First-principles data

Calculations on CaMgRh (Pnma, no. 62) with r2SCAN yield a shear modulus μ of 30.2 GPa, an E of 78.1 GPa, a Poisson ratio (ν) of 0.29, a mass density of 4.41 g/cm^3, a bulk modulus (K) of 62.5 GPa and an A_U of 0.44. With r2SCAN, we obtain for Y5Co2 (C2/c, no. 15) an elastic tensor component C11 of 71.1 GPa, an elastic tensor component C12 of 34.4 GPa, an elastic tensor component C13 of 32.8 GPa, an elastic tensor component C22 of 79.9 GPa, an elastic tensor component C23 of 33.4 GPa and an elastic tensor component C33 of 71.5 GPa. With r2SCAN, we obtain for Sb2O2Se (I4/mmm) an electric field gradient V_zz at Sb of -8.34 ×10²¹ V/m², an antimony electric field gradient (EFG) asymmetry parameter of 0.00, an abs(C_Q) for Sb of 109 MHz, a highest-frequency Sb NQR line of 32.8 MHz, an electric field gradient V_zz at O of -0.35 ×10²¹ V/m² and an oxygen electric field gradient (EFG) asymmetry parameter of 0.00. Calculations on Rb3YAc2S6 (C2/m, no. 12) with r2SCAN+SOC yield a spin splitting of the valence band of 0.00 meV, a valence-band spin-splitting coefficient α of 0.00 eV Å, a spin splitting of the conduction band of 0.00 meV and a conduction-band spin-splitting coefficient α of 0.00 eV Å. Calculations on Ti2W2Rh (I4/mmm, no. 139) with r2SCAN yield a small-sphere absorption in water over the 400–700 nm range of 10 μm²/μm³ and a small-sphere absorption in water over the 700–1350 nm range of 3.2 μm²/μm³. With r2SCAN+rVV10, we obtain for BaSnAsO (P63mc, no. 186) a plasma energy ħω_p of 3.98 eV, a r.m.s. Fermi speed of 7.38 ×10⁵ m/s, an interconnect figure of merit ρλ of 23.8 ×10⁻¹⁶ Ω m², a minimum plasma frequency of 1.11 eV, a highest plasma frequency ω_p in any direction of 4.81 eV and a ρλ product along the best axis of 16.3 ×10⁻¹⁶ Ω m². With r2SCAN, we obtain for Ba3Pd3Ga (C2/m, no. 12) a 4p orbital population per Ga atom (occupied states) of 2.5 and a gallium 4p band centre (filled states only, Fermi level at zero) of -2.30 eV. Calculations on KCuPaSe4 (P21/m, no. 11) with r2SCAN+rVV10 yield a density of states at the Fermi level with spin-orbit coupling of 0.13 per eV per atom. Calculations on Al3Cm3Si3O12N2 (C2) with r2SCAN yield an effective density of states in the valence band at 300 K of 7.9e+19 cm^-3, a splitting between the top valence band and the next same-spin band of 0.38 eV and an energy offset to the valence-band maximum of the other spin channel of 0.17 eV. Calculations on Hf2IrCu (P21/m) with r2SCAN yield a DOS at the Fermi level of 0.47 per eV per atom. Calculations on NaV4O8 (Cm, no. 8) with r2SCAN+U yield an energy above the hull (EAH) of 47 meV/atom and a mass density of 4.07 g/cm^3. Calculations on Ir2GeSb (Pmc21, no. 26) with r2SCAN yield a cell volume per atom of 17 A^3/atom. Calculations on Ru2GaP (P4/mmm, no. 123) with r2SCAN yield a (ρλ)_max (worst transport axis) of 17.8 ×10⁻¹⁶ Ω m². Calculations on KCaReH9 (Pnma, no. 62) with r2SCAN yield a plasma energy ħω_p of 1.03 eV, a r.m.s. Fermi speed of 1.84 ×10⁵ m/s, an interconnect figure of merit ρλ of 89.9 ×10⁻¹⁶ Ω m², a minimum plasma frequency of 0.61 eV, a highest plasma frequency ω_p in any direction of 1.54 eV and a ρλ product along the best axis of 41.2 ×10⁻¹⁶ Ω m². Calculations on Ba6TeSe3Cl2 (C2/m, no. 12) with r2SCAN+rVV10 yield an average atomic basin volume of barium from Bader analysis of 29.8 Å3, an average atomic basin volume of tellurium from Bader analysis of 52.6 Å3, an average atomic basin volume of selenium from Bader analysis of 42.0 Å3 and an average atomic basin volume of chlorine from Bader analysis of 35.3 Å3. With r2SCAN, we obtain for TiTaFe2 (P4/mmm, no. 123) a ⟨q_Bader⟩(Ti) of 1.30 e, a ⟨q_Bader⟩(Ta) of 0.75 e and a ⟨q_Bader⟩(Fe) of -1.02 e. Calculations on Y2AlSb (Amm2, no. 38) with r2SCAN+rVV10 yield an elastic tensor component C44 of 41.5 GPa, an elastic tensor component C55 of 30.4 GPa and an elastic tensor component C66 of 85.4 GPa. Calculations on Nb2RuAu (I4/mmm, no. 139) with r2SCAN yield a NN Nb–Au separation of 2.84 Å and a NN Nb–Ru separation of 2.84 Å. With r2SCAN+rVV10, we obtain for K4U3HfS8 (R-3m, no. 166) a NN Hf–S separation of 2.62 Å, a NN U–S separation of 2.80 Å and a NN K–S separation of 3.10 Å. With r2SCAN+U, we obtain for Li4CrPaO6 (C2, no. 5) an elastic tensor component C11 of 219 GPa, an elastic tensor component C12 of 80.9 GPa, an elastic tensor component C13 of 41.6 GPa, an elastic tensor component C22 of 173 GPa, an elastic tensor component C23 of 42.0 GPa and an elastic tensor component C33 of 168 GPa. With r2SCAN, we obtain for Ba3Ca4Au4 (Immm, no. 71) an E_form of -0.6 eV per atom. Calculations on Li8Mn2Fe2O11 (P1, no. 1) with r2SCAN+U shifted to the HSE06 gap yield a long-wavelength limit of the optical refractive index n_∞ of 2.07, a high-frequency dielectric constant of 4.30, a refractive index at a wavelength of 589 nm of 2.19, a long-wavelength birefringence of 0.128, a birefringence (λ = 589 nm) of 0.185 and an absorption threshold for vertical transitions at α = 1 μm⁻¹ of 2.59 eV. With r2SCAN, we obtain for Y3Mg7Ru (P63/mmc, no. 194) an ε_1 at 633 nm of -11 and an imaginary part of the dielectric constant at a wavelength of 633 nm of 13. With r2SCAN, we obtain for ZnBeS2 (Cm, no. 8) an electron effective mass at 11° from the c axis of 0.41 m0, a m_e* along b of 0.65 m0 and an electron effective mass at 11° from the normal to the bc plane of 0.72 m0. With r2SCAN, we obtain for Pt7SnGe2 (I4/mmm, no. 139) a NN Pt–Ge separation of 2.51 Å and a NN Pt–Sn separation of 2.84 Å. Calculations on V2MnCo9 (P4/mmm, no. 123) with r2SCAN yield a plasma energy ħω_p of 3.75 eV, a r.m.s. Fermi speed of 2.64 ×10⁵ m/s, an interconnect figure of merit ρλ of 10.7 ×10⁻¹⁶ Ω m², a minimum plasma frequency of 2.87 eV, a highest plasma frequency ω_p in any direction of 4.12 eV and a ρλ product along the best axis of 8.64 ×10⁻¹⁶ Ω m². Calculations on Y3Rh4P4 (Immm, no. 71) with r2SCAN yield a cell volume per atom of 16 A^3/atom. Calculations on Ba2ZrTe4 (P21/m, no. 11) with r2SCAN+rVV10 yield a mass density of 5.22 g/cm^3. Calculations on MgZn2IrO6 (R3, no. 146) with r2SCAN yield a CBM effective mass of 1.50 m0. With r2SCAN, we obtain for Pd3Pt3B2 (Cmcm, no. 63) a plasma energy ħω_p of 5.11 eV, a r.m.s. Fermi speed of 5.84 ×10⁵ m/s, an interconnect figure of merit ρλ of 11.8 ×10⁻¹⁶ Ω m², a minimum plasma frequency of 4.38 eV, a highest plasma frequency ω_p in any direction of 5.86 eV and a ρλ product along the best axis of 9.31 ×10⁻¹⁶ Ω m². Calculations on Ti3Zn5 (Cmmm, no. 65) with r2SCAN yield a plasma energy ħω_p of 2.91 eV, a r.m.s. Fermi speed of 2.98 ×10⁵ m/s, an interconnect figure of merit ρλ of 18.4 ×10⁻¹⁶ Ω m², a minimum plasma frequency of 2.33 eV, a highest plasma frequency ω_p in any direction of 3.73 eV and a ρλ product along the best axis of 11.5 ×10⁻¹⁶ Ω m². With r2SCAN, we obtain for ZnInGa4 (C2/m, no. 12) an intensity reflection coefficient at 450 nm of 85 %, an intensity reflection coefficient at 550 nm of 84 %, an intensity reflection coefficient at 633 nm of 84 % and an intensity reflection coefficient at 650 nm of 85 %.